DFT results

Task: estimate the r2SCAN result for the (103) surface of Zn₈Ge₃Si₄CP₁₆ (space group I-4, #82) (remark: may be polar).
Answer: surface formation energy 1.01 J m-2

Q: What does the study of doping limits (r²SCAN+rVV10, against HSE06's band edges) give for ScIn₃S₆ (space group I4₁/amd, #141)?
A: The p-type dopability limit above the valence band edge is 0.93 eV, the depth of the n-type pinning level below the bottom of the conduction band is -0.31 eV and the larger of the n-type and p-type doping limits is 0.93 eV.